DFT results

We ran r2SCAN+rVV10 on a (110)-oriented ordered Mg0.75Zn0.25Te surface [No. 215] and found that its ionisation energy I at the semilocal level is 5.95 eV and its χ (semilocal DFT) is 3.55 eV.
When the (001) surface of scheelite SrWO4 [I41/a] is calculated with DFT (r2SCAN), the ionisation energy I at the semilocal level is 7.60 eV and the χ (semilocal DFT) is 2.65 eV.
When a (100)-oriented pyrite-type CdSe2 surface [No. 205] is calculated with r2SCAN+rVV10, the ionisation energy I at the semilocal level is 5.03 eV and the χ (semilocal DFT) is 4.03 eV.